First-principles data

PET-OMat-S (machine-learned potential) gives TaWMo in P3m1 a volume per atom of 16.6 Å^3/atom.
PBEsol+D3 predicts that the (110) surface of tetragonal F$_2$Zn (13.6 Å thick layer) has an ionisation energy of 8.16 eV.
Experiment gives YNbO4 (C2/c) an optical gap of 4.4 eV (luminescence excitation spectrum). PBE predicts that YNbO4 in P2/c has a theoretical E$_{gap}$ of 3.34 eV.
PBE predicts that a neutral Ga-on-Sc antisite (site 1 of 2) in GaN$_6$Sc$_2$Y$_3$ in P3m1 (supercell size: 36 atoms, reference: pure elements) (remark: doubtful: it includes the strain energy of another functional's geometry) has a defect formation energy of 4.17 eV.